First-principles data

1. NH3 adsorbed on the α-cristobalite SiO2 (101) surface (4.9 single silanols nm⁻²), coverage 0.61 per nm², intact: RPA@PBEsol//r²SCAN+rVV10 (remark: the same calculation in CCSD(T)-corrected RPA+rSE missed its lab check) adsorption energy (negative if bound) -0.58 eV
2. WCl6 on the Si(100)-(2×1):Cl surface, one Cl on every dimer atom, coverage 0.85 per nm², intact: rev-vdW-DF2//r²SCAN+rVV10 (remark: not checked against measurements) adsorption energy (negative if bound) -0.32 eV
3. OH adsorbed on hydroxylated monoclinic HfO2(001), with 7.6 bridging OH per nm², coverage 0.95 per nm², intact: ωB97M-V//r²SCAN+rVV10 (remark: not checked against measurements) adsorption energy (negative if bound) -1.21 eV
4. Si(OEt)4 adsorbed on amorphous Al2O3 with 7.2 OH per nm², coverage 0.45 per nm², intact: rev-vdW-DF2//r²SCAN+rVV10 (remark: not checked against measurements; one small patch, and a learned potential made the glass; the surface is metastable, as it has a lower form) adsorption energy (negative if bound) -1.35 eV